compound	symmetry	system	method	remark	result
aqueous cleavage of the Si-H bond of Si-H at a corner of a ten-atom cage cut from silicon and capped with H, as on a (111) face (a cluster model of silicon) by HF with H3O⁺	-	3 additional explicit water molecules, 1 M preassociated etchant, direct pathway without adduct formation	PBE0-D3(BJ)/SMD//B3LYP-D4	this method missed its lab check	ΔG of the reactant complex vs. separated reactants (25 °C) 27.9 kJ mol⁻¹; ΔG(separated reactants → TS) at 25 °C for Si–H rupture accompanied by Si–F formation and H transfer 136.9 kJ mol⁻¹; Gibbs free energy of the product complex relative to the separated reactants at 25 °C -21.7 kJ mol⁻¹
thermal ALD of MoSi2 on Si-terminated hexagonal MoSi2(10-11) from MoO2Cl2, then SiH4	-	doses: 10 Pa for 2 s then 100 Pa for 10 s, with 5 s purges	a mean-field microkinetic model on RPBE//rev-vdW-DF2 (worse than guessing on published processes)	this model missed its lab check; some by-products' volatility is assumed; saturation is unsure, as dense layers rebuild the surface; no growth of MoSi2, with solid SiO2 favoured; that may be false, as this functional puts deposition too far uphill	net Mo GPC at 200 °C 0.00 atoms/nm²; net Si GPC at 200 °C 0.0066 atoms/nm²
α-cristobalite SiO2(101) with 4.9 single silanols per nm²	-	band of the Si-O stretch of OH bonded to Si (mixed with the bend of OH bonded to Si; motion of the slab's own bonds; 6 modes per cell) at the reacting site before the step O-H* + HfCp2Me2 → O-Hf(C5H5)2Me* + CH4, 1.6 nm² cell	DFT (PBEsol)	not checked against measurements; rough, from few k-points	absolute IR intensity A per cell (E ∥ surface, both directions summed) 740 km/mol
substitutional Mo on Ru sites at the RuAl(110)/3C-SiC(111) interface (Si-terminated SiC)	-	areal solute density 1/1.64 nm⁻², commensurate 13:20 surface cells, θ = 16.1°, ε(SiC) = 0.8%, -1.3%	DFT (PBEsol)	the same calculation in r2SCAN missed its lab check; an idealized interface, with no sites tried inside the SiC	Δ(2γ_int) per solute atom in the Rice-Wang model, solute on the RuAl fracture surface (negative = embrittling) -0.33 eV
the gas-phase dissociative electron attachment e⁻ + BH2(NiPr2) → BH2⁻ + NiPr2	-	-	CCSD(T)//ωB97X-D3(BJ)	not checked against measurements; a ground state's spin is unsure	0 K thermochemical threshold energy 5.33 eV
amorphous ternary oxide containing indium and zinc in a mole ratio of 1 to 5	-	Zn atom (bonded to 4 O; 3.92 Å from the defect) at interstitial H (charge -1; as H on metal; nearest metals In at 1.8 Å, Zn at 2.7 Å, In at 2.8 Å, Zn at 2.9 Å and Zn at 2.9 Å)	HSE06 on r²SCAN geometries	such values missed their lab check; a learned potential made the glass; usually not the lowest form at this charge; includes a lasting rearrangement of the glass	⁶⁷Zn quadrupolar coupling constant C_Q -20.9 MHz
thermal ALD of CoSi2 on Co/Si-terminated CoSi2(110) using Co(CO)3(NO) and then Si3H8	-	doses: 10 Pa for 2 s then 100 Pa for 10 s, with 5 s purges	a mean-field microkinetic model on r²SCAN+rVV10//rev-vdW-DF2 (worse than guessing on published processes)	this model missed its lab check; the model has no sink for the precursor's carbon, so any that stays limits growth; saturation is unsure, as dense layers rebuild the surface; no growth of CoSi2, with solid Si3N4 favoured; that may be false, as this functional puts deposition too far uphill	net Co GPC at 100 °C 0.00 atoms/nm²; net Si GPC at 100 °C 0.00 atoms/nm²; net Co GPC at 200 °C 0.00 atoms/nm²; net Si GPC at 200 °C 0.00 atoms/nm²; net Co GPC at 300 °C 0.00 atoms/nm²; net Si GPC at 300 °C 0.00 atoms/nm²
monoclinic hafnia	P21/c, no. 14	Ca–Zr defect pair (Ca_Hf–Zr_Hf), charge -1, spin 1/2, about C1 symmetry, nucleus: O with 1 O at 2.13 Å and 4 Hf at 2.21 to 2.34 Å, 2.13 Å from the atom with the most spin	PBEsol on HSE06 geometries	this charge is never the stable one	isotropic hyperfine interaction with the oxygen-17 nucleus -50.2 MHz; A_dip(¹⁷O) (A∥ = A_iso + 2A_dip) -53.3 MHz; quadrupolar coupling constant χ of oxygen-17 -5.18 MHz; spin-up minus spin-down electron count in the atom's Voronoi cell 0.339 electrons
second transition state in the aqueous oxidation of the Si-Si bond of Si(OH)3-Si(SiH3)2GeH3 (a cluster model of SiGe) by H2O2	-	3 further explicit waters, etchant at 1 mol/L, multistep oxidation; at this point: Si-O forms, Si-Si breaks, O-O breaks and H transfer	ωB97M-V/SMD//B3LYP-D4	-	WBI of the Si–Si bond to the leaving group 0.59; intrinsic atomic orbital partial charge on the central silicon atom 1.65 e; intrinsic atomic orbital (IAO) charge of the departing silicon -0.16 e
Pt(111) with no preadsorbed species	-	band of the symmetric Ru-O stretch of O bonded to Pt and Ru (one mode per cell) at the reacting site after the step RuO4 → RuO3* + O*, 1.1 nm² per periodic cell	r²SCAN+rVV10	such values missed their lab check in r2SCAN+rVV10; the product may have lower forms	harmonic wavenumber 744 cm⁻¹
ordered ZnSe0.25S0.75	P-43m, no. 215	Sb at the S position (Sb_S), chemically ordered alloy	DFT (r2SCAN)	this charge state isn't settled	minimum Sb–S interatomic distance in charge state +5 2.51 Å; Sb dopant offset from the lattice site at q = +5 1.86 Å; minimum Sb–Zn interatomic distance in charge state 0 2.52 Å; Sb dopant offset from the lattice site at q = 0 0.04 Å
zinc-blende GaP	F-43m	I on P's site	hybrid DFT (HSE06)	a charge may not be stable	PL FWHM (300 K, hole capture, initial charge +1) 0.35 eV